Crystal & Space group & Functional & Result \\
\hline
Ni4SnAs3 & Imm2 & DFT-r2SCAN & magnetic moment 0.00 μB/atom \\
Ca5(PO4)3F & P63/m & DFT-r2SCAN & density-of-states mass of the electrons 0.54 mₑ; density-of-states mass of the holes 11.93 mₑ; electrons' least distance to the next band, among the states near their edge 0.54 eV; electron mass in the lightest direction 0.54 mₑ; electron mass in the heaviest direction 0.56 mₑ; distance from the electrons' edge to the other spin's 0.00 eV \\